Within HSE06, fluorine replacing oxygen neighboring zinc replacing aluminum in α-alumina [R-3c, No. 167] (charge +1, spin 1/2, about C1 symmetry, nucleus: O with 3 Al at 1.91 to 2.00 Å, with the most spin) is found to have an isotropic ¹⁷O HFCC of -49.1 MHz, an A<sub>dip</sub>(¹⁷O) (A∥ = A<sub>iso</sub> + 2A_dip) of -111 MHz, a quadrupolar coupling constant χ of oxygen-17 of -11.8 MHz, a quadrupolar asymmetry parameter η<sub>Q</sub> of 0.19, a net unpaired spin inside the atomic Voronoi polyhedron of 0.703 electrons and an integrated s spin density inside the atomic PAW sphere of 0.011 electrons.

Tin replacing hafnium neighboring an oxygen interstitial in monoclinic hafnium oxide (charge +1, spin 1/2, about C1 symmetry, nucleus: O with 1 Sn at 2.05 Å and 2 Hf at 2.07 to 2.15 Å, 3.3 Å from the atom with the most spin) was studied in DD-PBE0 on HSE06 geometries, where its isotropic ¹⁷O HFCC equals -4.01 MHz, its A<sub>dip</sub>(¹⁷O) (A∥ = A<sub>iso</sub> + 2A_dip) equals -2.24 MHz, its quadrupolar coupling constant χ of oxygen-17 equals -4.02 MHz and its net unpaired spin inside the atomic Voronoi polyhedron equals 0.012 electrons.

Germanium replacing zirconium neighboring yttrium replacing zirconium in m-zirconia (charge 0, spin 1/2, about C1 symmetry, nucleus: O with 3 Zr at 2.12 to 2.18 Å and 1 O at 2.20 Å, with the most spin) was studied in HSE06 (remark: a lower, rearranged state exists), where its isotropic ¹⁷O HFCC equals -64.4 MHz, its A<sub>dip</sub>(¹⁷O) (A∥ = A<sub>iso</sub> + 2A_dip) equals -85.3 MHz, its quadrupolar coupling constant χ of oxygen-17 equals -7.98 MHz, its quadrupolar asymmetry parameter η<sub>Q</sub> equals 0.17, its net unpaired spin inside the atomic Voronoi polyhedron equals 0.527 electrons and its integrated s spin density inside the atomic PAW sphere equals 0.011 electrons.

Within DD-PBE0 on HSE06 geometries, gallium replacing hafnium neighboring gallium replacing hafnium in HZO [Pc, No. 7] (polar orthorhombic phase, Hf and Zr in alternate (001) planes, charge -1, spin 1/2, about C1 symmetry, nucleus: O with 2 Hf at 2.04 to 2.14 Å and 1 Zr at 2.15 Å, 4.92 Å from the atom with the most spin) (remark: this charge is never the stable one) is found to have an isotropic ¹⁷O HFCC of -3.30 MHz, an A<sub>dip</sub>(¹⁷O) (A∥ = A<sub>iso</sub> + 2A_dip) of -3.15 MHz, a quadrupolar coupling constant χ of oxygen-17 of 1.35 MHz and a net unpaired spin inside the atomic Voronoi polyhedron of 0.018 electrons.

Si on Hf's site next to a vacancy of O in HfSiO4 [I41/amd] (charge +1, spin 1/2, about Cs symmetry, nucleus: O with 1 Si at 1.62 Å and 2 Hf at 2.12 to 2.28 Å, 1.62 Å from the atom with the most spin, mean of 2 alike) was studied in PBEsol on HSE06 geometries (remark: this charge is never the stable one), where its isotropic ¹⁷O HFCC equals -30.5 MHz, its A<sub>dip</sub>(¹⁷O) (A∥ = A<sub>iso</sub> + 2A_dip) equals -9.07 MHz, its quadrupolar coupling constant χ of oxygen-17 equals -2.85 MHz and its net unpaired spin inside the atomic Voronoi polyhedron equals 0.056 electrons.

Within DD-PBE0 on HSE06 geometries, an oxygen divacancy in rutile germanium dioxide (charge +1, spin 1/2, about C2h symmetry, nucleus: O with 3 Ge at 1.86 to 1.87 Å, 1.86 Å from the atom with the most spin, mean of 2 alike) is found to have an isotropic ¹⁷O HFCC of -45.8 MHz, an A<sub>dip</sub>(¹⁷O) (A∥ = A<sub>iso</sub> + 2A_dip) of -7.29 MHz, a quadrupolar coupling constant χ of oxygen-17 of 7.78 MHz and a net unpaired spin inside the atomic Voronoi polyhedron of 0.045 electrons.

Ir on Si's site in alpha-quartz SiO2 [P3221] (charge -1, spin 1, about C2 symmetry, nucleus: O with 2 Si at 1.60 to 1.62 Å, 4.34 Å from the atom with the most spin, mean of 2 alike) was studied in HSE06, where its isotropic ¹⁷O HFCC equals -1.21 MHz, its A<sub>dip</sub>(¹⁷O) (A∥ = A<sub>iso</sub> + 2A_dip) equals -0.38 MHz, its quadrupolar coupling constant χ of oxygen-17 equals -4.96 MHz, its quadrupolar asymmetry parameter η<sub>Q</sub> equals 0.38, its net unpaired spin inside the atomic Voronoi polyhedron equals 0.004 electrons and its integrated p spin density inside the atomic PAW sphere equals 0.003 electrons.

Within r2SCAN on HSE06 geometries, magnesium replacing gallium neighboring magnesium replacing gallium in monoclinic gallium oxide (charge +1, spin 3/2, on the Ga site with 6 O at a mean 2.00 Å and the Ga site with 6 O at a mean 2.00 Å, about C1 symmetry, nucleus: O with 2 Ga at 1.90 Å and 1 Mg at 2.11 Å, 4.93 Å from the atom with the most spin) (remark: in a test radical the isotropic part was over 25% off the all-electron value) is found to have an isotropic ¹⁷O HFCC of -28.8 MHz and an A<sub>dip</sub>(¹⁷O) (A∥ = A<sub>iso</sub> + 2A_dip) of -28.8 MHz.